First-principles data

compound; symmetry; system; functional; result
intermetallic Ti2CuAl3; #194; shear strain of +2.4% between the [11-20] and [0001] directions; HSE06 hybrid DFT; "electronic density of states near the Fermi level (within about 0.4 eV) 0.360 states/eV per atom; spin polarisation near the Fermi level -33.84 %; maximum spin magnetic moment on a single atom 0.821 μB"
Mg2Zn4SSe5; Cm; -; DFT (PBEsol); calculated minimum direct band gap 1.658 eV